Q: What does r²SCAN give for Al_Fe in MgFeC2O6 (R-3, no. 148) (1 in 4)?
A: The lattice constant a is 4.634 Å, the lattice constant c is 15.05 Å, the mean distance from the doped site to its 6 nearest neighbours is 1.950 Å and the change in volume per atom is -1.197 %.

Q: What does r²SCAN give for SrTaNO2 (Ima2)?
A: The lattice constant a is 5.723 Å, the lattice constant b is 5.753 Å, the lattice constant c is 7.990 Å, the density is 7.942 g/cm³, the mean distance to the nearest neighbour is 2.126 Å and the mean distance from Sr to its 12 nearest neighbours is 2.861 Å.